DFT results

BaN8Nb4Sr (space group P-31m, No. 162) by DFT (r2SCAN) => calculated density 4.94 g/cm³, energy above the convex hull of competing phases -50 meV/atom, cohesive energy (E_coh) 6.08 eV atom⁻¹
Ba3Bi2MgO9 (space group P-3m1) by r2SCAN+rVV10 => calculated density 7.56 g/cm³, energy above the convex hull of competing phases -29 meV/atom, cohesive energy (E_coh) 4.88 eV atom⁻¹